{"formula": "As vacancy near the pseudomorphic Al0.25Ga0.75As/GaAs(001) interface", "case": "3.5 Å from the interface 1 plane, in GaAs, coordinated to 4 Ga", "xc": "HSE06", "remark": "one site in one model; a metastable level; this method missed its lab check", "vertical transition level relative to the valence band maximum of GaAs, q = +1 → 0 [eV]": 1.15, "Franck-Condon shift in the final state of the +1 → 0 charge transition [eV]": 0.40, "vertical transition level relative to the valence band maximum of GaAs, q = 0 → +1 [eV]": 0.37, "Franck-Condon shift in the final state of the 0 → +1 charge transition [eV]": 0.38, "configuration-coordinate difference ΔQ between the +1 and 0 charge states [amu^½ Å]": 6.4}